{"formula": "the Σ3 (11-1)/(-1-15)[1-10] asymmetric tilt grain boundary in CsCl-type RhAl", "xc": "PBEsol + Landauer transport", "remark": "the same calculation in r2SCAN missed its lab check on pure metals' clean boundaries; may not be converged", "specific resistance [fΩ m²]": 3.81, "mean electron reflectance with the (11-1) grain as the incident side [%]": 61.5, "mean electron reflectance with the (-1-15) grain as the incident side [%]": 64.6, "areal Landauer conductance [×10¹⁵ S/m²]": 0.1654}